First-principles data

Q: What does DFT-LDA give for SiGeCO2 [C2221]?
A: The electron effective mass is 0.55 m_e.

Task: estimate the optB88-vdW result for Zn4SeS2Te [Amm2].
Answer: electron effective mass 0.11 m_e

Task: estimate the PBE+U result for CdZn3S3O [#38].
Answer: electron effective mass 0.18 m_e

Task: estimate the GGA-PBEsol result for a sheet of As2Se2S.
Answer: electron effective mass 0.81 m_e

Q: What does GGA-PBE give for In2GaAl4PAs6 [#8]?
A: The electron effective mass is 0.07 m_e.

Q: What does GGA-PBE give for La3ScCo4Te4 [#215]?
A: The electron effective mass is 0.65 m_e.

Q: What does GGA-PBEsol give for a sheet of Mo3WSe6Te2?
A: The electron effective mass is 0.62 m_e.

Q: What does GGA-PBEsol give for KLiNb2O6 [#146]?
A: The electron effective mass is 1.01 m_e.

Task: estimate the GGA-PBEsol result for AgBiMo2O8 [I-4].
Answer: electron effective mass 1.58 m_e

Q: What does r2SCAN+rVV10 give for a sheet of Ga2SeS [#12] (number of layers: 2)?
A: The electron effective mass is 0.18 m_e.

Q: What does rev-vdW-DF2 give for PbCd2Zn3Se6 [#8]?
A: The electron effective mass is 0.28 m_e.

Task: estimate the GGA-PBEsol result for Rb2PbSnCl6 [#83].
Answer: electron effective mass 0.25 m_e

Q: What does GGA-PBE give for Zn5Se2Te3 [#160]?
A: The electron effective mass is 0.09 m_e.

Q: What does r2SCAN+D4 give for Bi2Sb6Se5STe6 [#6]?
A: The electron effective mass is 0.15 m_e.

Q: What does AM05 give for CuAg2TeS3Cl [#8]?
A: The electron effective mass is 0.42 m_e.

Task: estimate the GGA-PBEsol result for Ga3AlO6 [#8].
Answer: electron effective mass 0.27 m_e

Q: What does GLLB-SC give for a sheet of Mo2SSe3 [#11] (number of layers: 2) (remark: doubtful)?
A: The electron effective mass is 1.10 m_e.

Q: What does DFT-LDA give for a sheet of HfSn3S4Se4?
A: The electron effective mass is 0.36 m_e.

Task: estimate the DFT-LDA result for HfZrSiGeO8 [I-4].
Answer: electron effective mass 1.54 m_e

Q: What does GGA-PBEsol give for Zn4Cd4S4Se3Te [#6]?
A: The electron effective mass is 0.09 m_e.

Task: estimate the GGA-PBEsol result for ScInGa2Al2N6 [#8].
Answer: electron effective mass 0.24 m_e

Task: estimate the DFT-LDA result for Hf2ZrSnO8 [Pm].
Answer: electron effective mass 0.47 m_e

Q: What does PBE+D3(BJ) give for Cd2Al4Se3S5 [Cm]?
A: The electron effective mass is 0.26 m_e.

Q: What does GGA-PBE give for Si2CSn [#31]?
A: The electron effective mass is 0.32 m_e.